Task: estimate the r²SCAN+D3(BJ) result for C2HgN2 in I-42d (at 0.5 GPa).
Answer: lowest optical phonon frequency at Γ (imaginary shown as negative) 40.00 1/cm